Computed values

Calculations on trigonal rubidium gallium vanadium fluoride (RbGaVF6) in #149 with r²SCAN+U yield a nearest-neighbour Ga–F distance of 1.90 Å, a nearest-neighbour V–F distance of 2.09 Å and a nearest-neighbour Rb–F distance of 2.80 Å.
Calculations on rhombohedral RbErSeS in #160 with DFT-HSE06 (remark: 4f levels left out) yield a calculated bandgap energy of 2.9 eV.
Calculations on Sc2ZnAl3 in Fmmm with DFT-r2SCAN yield an average QTAIM atomic volume of Sc of 12.2 Å^3, an average QTAIM atomic volume of Zn of 23.6 Å^3 and an average QTAIM atomic volume of Al of 19.9 Å^3.
Calculations on monoclinic intermetallic ScCuZn3 in #11 with DFT-r2SCAN yield an ε2 at 3 eV excluding the intraband (Drude) term of 13 and an ε2 at 5 eV excluding the intraband (Drude) term of 9.8.
With DFT-r2SCAN, we obtain for monoclinic gadolinium magnesium titanium oxide (Gd2MgTiO6) in #14 an average QTAIM atomic volume of Gd of 14.0 Å^3, an average QTAIM atomic volume of Mg of 4.4 Å^3, an average QTAIM atomic volume of Ti of 6.7 Å^3 and an average QTAIM atomic volume of O of 12.7 Å^3.
With r²SCAN+rVV10, we obtain for orthorhombic gold zirconium telluride (AuZrTe2) in #38 an absorption cross section per unit volume of a small sphere in water from 400 to 700 nm of 13 μm²/μm³ and an absorption cross section per unit volume of a small sphere in water from 700 to 1350 nm of 6.4 μm²/μm³.
With DFT-r2SCAN, we obtain for tetragonal intermetallic Pd3Hg in #139 an ε2 at 0.5 eV excluding the intraband (Drude) term of 61, an ε2 at 0.75 eV excluding the intraband (Drude) term of 37, an ε2 at 1 eV excluding the intraband (Drude) term of 38, an ε2 at 1.25 eV excluding the intraband (Drude) term of 35, an ε2 at 1.5 eV excluding the intraband (Drude) term of 28 and an ε2 at 2 eV excluding the intraband (Drude) term of 17.
With r²SCAN+rVV10, we obtain for Cs2LiGdCl6 elpasolite a cesium electric field gradient (Vzz) of 0.00 ×10²¹ V/m², a lithium electric field gradient (Vzz) of 0.00 ×10²¹ V/m², a gadolinium electric field gradient (Vzz) of 0.00 ×10²¹ V/m², a chlorine electric field gradient (Vzz) of 3.75 ×10²¹ V/m², an EFG asymmetry (Cl) of 0.00 and an unsigned quadrupole coupling constant (QCC) of Cl of 7.41 MHz.
With DFT-r2SCAN, we obtain for Ho(OH)S in P21/m a hole effective mass along the b axis of 0.52 mₑ, a hole effective mass mh* at 3° from [100] of 1.2 mₑ and a mh* (3° from c*) of 7.7 mₑ.
Calculations on orthorhombic indium chromium sulfide (In2CrS4) in #74 with DFT-r2SCAN yield an In-5s N(EF) per eV per In atom of 0.024, an In-5p N(EF) per eV per In atom of 0.011, a Cr-3d N(EF) per eV per Cr atom of 0.28 and a S-3p N(EF) per eV per S atom of 0.037.
Calculations on triclinic C9H10HoNO9 in #2 with r²SCAN+rVV10 yield a m*e (∥ layers) of 28 mₑ, a density of states effective mass for electrons of 13 mₑ, a CB effective density of states at 300 K of 1.1e+21 cm⁻³, an energy of the next conduction band above the lowest one of 0.00 eV, an in-plane mh* of 43 mₑ and a hole density-of-states effective mass of 16 mₑ.
Calculations on hexagonal erbium nickel boride (ErNi4B) in #191 with DFT-r2SCAN yield an average QTAIM atomic volume of Er of 14.3 Å^3, an average QTAIM atomic volume of Ni of 12.4 Å^3 and an average QTAIM atomic volume of B of 7.6 Å^3.